bodieite (Bi2(SO4)(TeO3)2), hole trapped by its own lattice distortion | r²SCAN | trapping energy E_trap: 0.50 eV | height of the level above the top of the valence band: 1.32 eV | lattice deformation energy: 0.82 eV
LaRhO3 (Pnma), Rh-on-La antisite defect | HSE | acceptor ionization energy (0/-): 1.42 eV | (0/-) acceptor level below the conduction band: 0.71 eV